DFT results

Task: estimate the r²SCAN result for Ag5BiO5 [#12].
Answer: density of states within about 0.4 eV of the Fermi level 0.324 states/eV per atom

Task: estimate the MACE-MPA-0+D3(BJ) (machine-learned potential) result for ordered W0.75Mo0.25S2 [#44] (under an applied pressure of 8 GPa).
Answer: volume 16.3 Å³ per atom

Task: estimate the GGA-PBEsol result for rocksalt BeO.
Answer: elastic constant C44 307.0 GPa and Poisson's ratio (Hill average) 0.232
Measurements on BeO (hexagonal, P63mc) find a Poisson's ratio of 0.26 (ceramic, 99.5% pure).

Q: What does DFT-LDA give for Fe4CoIn2 [#166]?
A: The net moment is 1.42 μB per atom.

Task: estimate the DFT-LDA result for chalcopyrite CuGaS2 [#122].
Answer: computed smallest direct gap 0.822 eV
In the lab, it shows a band gap of 2.43 eV (chalcopyrite, direct).

Task: estimate the DFT-LDA result for Si2CGe [#35] (+3% [001] uniaxial strain).
Answer: density of states within about 0.4 eV of the Fermi level 0.061 states/eV per atom

Task: estimate the r²SCAN result for CoCuAl3 [I4mm] (on the lattice of RuCuAl3).
Answer: mean distance to the nearest neighbour 2.547 Å and mean distance from the Co site to its 14 nearest neighbours 2.759 Å

Task: estimate the GGA-PBEsol result for V9Nb2 [#12].
Answer: volume 13.8 Å³ per atom